Task: estimate the r2SCAN+rVV10 result for ScB2N3 (space group No. 193).
Answer: calculated energy gap 1.16 eV

Task: estimate the PBEsol result for CrZr2N3 (space group No. 139).
Answer: calculated energy gap 0.00 eV

Q: What does HSE06@PBE give for bridgmanite (MgSiO3) (space group Pnma) (+0.75% uniaxial strain along [100])?
A: The calculated energy gap is 7.73 eV.
Measurements on unstrained MgSiO3 (enstatite, Pbca) find a band gap of 8.8 eV (300 K, normal-incidence specular reflectance).

Q: What does GW (G₀W₀@PBE) give for Na2TiCl6 (space group No. 225)?
A: The calculated energy gap is 4.48 eV.